Formula, Space group, Case, Theory, Root-mean-square displacement of the atoms from their lattice sites [Å], "Largest principal strain against the perfect crystal at equal volume (in any cell, uncertain by up to 2 points) [%]"
Ru, P6₃/mmc, "random distribution of In on the Ru sublattice, 3.1 for every 100 atomic sites of the perfect crystal", PBEsol, 0.05, 0.3